Computed values

formula & case & method & remark & Bader effective charge of the Si being attacked [e] & atoms-in-molecules (AIM) net charge of the molecule's oxygen [e] \\
\hline
a-SiCN:H with 39 at.% H (modeled as Si$_{36}$N$_{22}$C$_{28}$H$_{54}$) & reaction Si-CH3 + H2O → Si-OH + CH4 of one molecule with one Si-CH3 bond, in the product state for a single 1.86 Å bond selected for its low transition-state energy, attacked Si coordinated by 3 N and 1 C, leaving C by 3 H and 1 Si at 109°, 112° and 113° to that bond & r²SCAN+rVV10 & the glass is a bond-switching model & 3.13 & -1.45 \\